| Crystal | Space group | Functional | Remark | net magnetization [μB per atom] |
|---|---|---|---|---|
| Mn2NiS4 | Imma | DFT (r2SCAN) | - | 0.87 |
| double perovskite WCrCa2O6 | - | hybrid DFT (HSE06) | the magnetic order is undecided | 0.20 |
| CaNi | R-3m | r2SCAN+rVV10 | the magnetic order is undecided | 0.06 |
| GaBiS3 | Ama2 | HSE06+D3 | - | 0.00 |
| CrBe7Sn8Sb16 | I-4 | DFT (r2SCAN) | the magnetic order is undecided | 0.12 |
| BaCaGdNbO6 | P222 | DFT (r2SCAN) | the magnetic order is undecided | 0.70 |
| PtTa18Ge11 | C2 | DFT (r2SCAN) | - | 0.00 |
| La4Se2I3 | P-3m1 | r2SCAN+rVV10 | - | 0.00 |
| ZrSn2 | P6222 | DFT (r2SCAN) | - | 0.00 |
| ZrFe6Ge4 | R-3m | DFT (r2SCAN) | - | 0.00 |
| Hf4NbN4 | I4/m | DFT (PBEsol) | - | 0.00 |
| Al24Sc7YN32 | Cmm2 | r2SCANh | - | 0.00 |
| Ir3Th | R-3m | DFT (r2SCAN) | - | 0.00 |
| Sr24Nb15O64As | R3m | DFT (r2SCAN) | - | 0.00 |
| CaSiO3 (monocalcium silicate) | P21/c | r2SCAN+rVV10 | - | 0.00 |
| ScAgSr2O4 | P21/c | DFT (r2SCAN) | - | 0.00 |
| Ge3As2Te6 | R-3m | vdW-DF-cx | - | 0.00 |
| TaY15Si16 | Cmm2 | DFT (r2SCAN) | - | 0.00 |
| Ta12InGd3O36 | Cm | DFT (r2SCAN) | the magnetic order is undecided | 0.13 |
| Ba24NiSn7O40 | I-4 | DFT (r2SCAN) | the magnetic order is undecided | 0.06 |
| Mo3WIn17O36 | P1 | DFT (r2SCAN) | - | 0.00 |
| ordered LaBr0.25Cl0.75 | I4/mmm | r2SCAN+rVV10 | - | 0.00 |
| Bi2CeLi3 | P-3m1 | r2SCAN+rVV10 | - | 0.00 |
| zircon-type calcium chromate(VI) | - | DFT (r2SCAN) | - | 0.00 |